r2SCAN with HSE06 band edges run on cadmium beryllium sulfide CdBeS2 (space group Pna2_1), S-site vacancy, 4a site at (0.11, 0.15, 0.59) (remark: further charges may be stable) finished: ZPL (e⁻ capture at q = +2) = 1.86 eV, relaxation energy E_rel (electron capture, initial charge +2) = 1.18 eV, ⟨ħω⟩ (e⁻ capture, initial q = +2) = 16 meV, lower bound on the electron–phonon coupling strength (Huang–Rhys S) for electron capture at defect charge +2 = 72.7, classical activation energy for non-radiative electron capture by a centre of charge +2 = 0.10 eV, emission maximum assuming radiative electron capture by a center of charge +2 = 0.68 eV
DFT-HSE06 run on bismuth magnesium oxide BiMgO3 (space group P2_1/c), (010) surface plane, O-terminated, with 2 O beneath, from the bulk band edges finished: electron affinity χ = 4.0 eV
r2SCAN+U run on calcium vanadium oxide Ca2V3O8 (space group C2/m) finished: theoretical minimum direct band gap = 1.19 eV
r2SCAN+U run on nickel gold fluoride NiAu2F8 (space group P2_1/c) finished: energy above the convex hull = 0.0 meV atom⁻¹, ρ = 6.62 g/cm^3, ΔE_f with SOC = -1.533 eV per atom
DFT-r2SCAN run on intermetallic Sc6FeGa2(10-10) surface (space group P-62m), Sc-terminated, with Ga beneath finished: surface formation energy = 1.4 J/m^2
DFT-r2SCAN run on nickel palladium silicide NiPd3Si4 (space group P2_1/m), (100) surface plane, Si-terminated, with Si and 4 Pd beneath finished: workfunction = 4.9 eV
r2SCAN with HSE06 band edges run on SrMg3SiN4 (space group I41/a), interstitial H, in the growth that favours it most finished: formation energy for E_F in the middle of the band gap = 0.98 eV
DFT-r2SCAN run on lutetium scandium oxide Lu3ScO6 (space group R-3) finished: atomic volume = 13 Å3/atom